First-principles data

acid dissociation [AsO2(H3SiO4)(OH)]⁻ ⇌ [AsO3(H3SiO4)]²⁻ + H⁺ in aqueous solution, ligand, in any protonation state: silicate | ωB97M-V/C-PCM//B3LYP-D4 with no outer waters and a literature proton hydration energy (remark: the same calculation in ωB97M-V/SMD missed its lab check) | −log Ka at 25 °C: 13.2
GaN(0001), with three F for every four top Ga atoms, after replacing 5.7 N per nm² by 3 F each, surface unit cell of 1.05 nm² | r2SCAN+rVV10 (remark: a rebuilt layer, which a real surface needn't reach; the polar slab has an unscreened field) | pre-modification mean Bader charge of surface Ga that becomes bonded to 1 added F: 1.71 e | final-state mean Bader charge of surface gallium bonded to 1 added F: 1.80 e | initial average length of the back bonds to fluorine and nitrogen left intact by the modification, for surface gallium that binds 1 of the introduced fluorine atoms: 1.944 Å | modified-surface average length of uncleaved back bonds to fluorine and nitrogen, for surface gallium bound to 1 of the introduced fluorine atoms: 1.912 Å
SF6 adsorbed on a free monolayer of WS2, coverage 0.72 per nm², intact | r2SCAN+rVV10 | net QTAIM charge of the adsorbate: -0.02 e | adsorption-induced vacuum level shift: -0.03 eV
unsupported 5-cation-layer ZrO2 (111) slab cleaved from the cubic Fm-3m phase, 2 H2O adsorbed on each surface per 45 Å² cell | PBEsol on r2SCAN+rVV10 geometries (remark: the same calculation in r2SCAN+rVV10 missed its lab check; the film left that phase as it relaxed, and what it became depends on the search; the bare film was held to its symmetry) | integral adsorption energy per H2O, starting from the uncovered film (negative for exothermic uptake): -1.400 eV
β-Si3N4 (space group P63/m), B on N's site, 2c (on the threefold axis) N site, neutral, B relaxed off the site | r2SCAN + T-matrix (remark: not checked against measurements; this method makes the pure crystal's conductivity far too high) | lowest-lying phonon scattering resonance frequency, phase-shift derived, sharp or broad: 5.5 THz
iridium adatom on platinum (100) | transition-state theory on RPBE with r2SCAN+rVV10's prefactor (remark: the same calculation in r2SCAN+rVV10 missed its lab check on barriers; functionals disagree on its spin; the prefactor is assumed, and may be tenfold off) | single-path rate of place exchange between adatom and surface atom at 25 °C: 6.6e+09 s⁻¹ | single-path rate of place exchange between adatom and surface atom at 100 °C: 2.2e+10 s⁻¹ | single-path rate of place exchange between adatom and surface atom at 250 °C: 8.3e+10 s⁻¹
α-cristobalite SiO2(101) surface with 4.9 single silanol groups per nm², C atom (in C6H17N3Zr; bonded to 2 H, N and Zr) of the adsorbed product of the step O-Zr(NMe2)3* + O → O-Zr(NMe2)2(NMeCH2)* + OH (earlier: Zr(NMe2)4 binds at O-H and loses NMe2 as HNMe2), adsorption density 0.61 nm⁻² | r2SCAN ΔSCF on r2SCAN+rVV10 geometries (remark: not checked against measurements; the product may have lower forms; less sure, as electrons probably drifted into a level that the hole pulls down) | C 1s core-level binding-energy shift relative to C bonded to 3 H and N in gaseous Zr(NMe2)4, averaged over 8 such atoms: -1.22 eV | ΔEFS(C 1s) relative to C bonded to 3 H and N in gaseous Zr(NMe2)4, averaged over 8 such atoms: -1.72 eV
bare (111) surface of cubic bixbyite In2O3, O atom (bonded to C, and to In of the surface; accepting an H bond from O) of intact adsorbed hexafluoroacetylacetone (enol), adsorption density 0.56 nm⁻² | PBEsol ΔSCF on r2SCAN+rVV10 geometries (remark: its lab check passed, but had no case like this) | O 1s core-level binding energy (CLBE, from the surface's pre-adsorption vacuum level, aligned to one measured peak): 536.78 eV | ΔBE(O 1s) vs. the substrate peak: 1.68 eV